- lacunar spinel GaTa₄Se₈, (0 0 1)-oriented surface, thickness t = 15.5 Å: DFT-r2SCAN (remark: doubtful: it includes the strain energy of another functional's geometry) E_surf 0.3 J/m^2
- Sr₂Cl₂BrI (R3m), (112̄0)-oriented surface, thickness t = 4.8 Å: DFT-PBE mean nearest-neighbour (NN) spacing 2.916 Å, slab thickness between the outermost nuclei 3.718 Å, separation of the closest pair of atoms 2.776 Å